Calculated properties

Q: What does DFT (r2SCAN) give for Lu₃Cu₃Ga₈ (space group No. 71)?
A: The Lu 5d PDOS at EF (states/eV/Lu atom) is 0.59, the Lu 4f PDOS at EF (states/eV/Lu atom) is 0.001, the Cu 3d PDOS at EF (states/eV/Cu atom) is 0.13, the Ga 4s PDOS at EF (states/eV/Ga atom) is 0.039 and the Ga 4p PDOS at EF (states/eV/Ga atom) is 0.15.

Task: estimate the DFT (r2SCAN) result for FeRu₄Ga₃ (space group No. 139).
Answer: Fe 3d PDOS at EF (states/eV/Fe atom) 0.32, Ru 4d PDOS at EF (states/eV/Ru atom) 1.19, Ga 4s PDOS at EF (states/eV/Ga atom) 0.012 and Ga 4p PDOS at EF (states/eV/Ga atom) 0.099

Task: estimate the DFT (r2SCAN) result for Ta₆CrGa₂ (space group No. 189).
Answer: Ta 5d PDOS at EF (states/eV/Ta atom) 0.80, Cr 3d PDOS at EF (states/eV/Cr atom) 1.09, Ga 4s PDOS at EF (states/eV/Ga atom) 0.007 and Ga 4p PDOS at EF (states/eV/Ga atom) 0.18

Task: estimate the DFT (r2SCAN) result for CaPtGa₃ (space group No. 63).
Answer: Ca 3d PDOS at EF (states/eV/Ca atom) 0.21, Pt 5d PDOS at EF (states/eV/Pt atom) 0.19, Ga 4s PDOS at EF (states/eV/Ga atom) 0.035 and Ga 4p PDOS at EF (states/eV/Ga atom) 0.21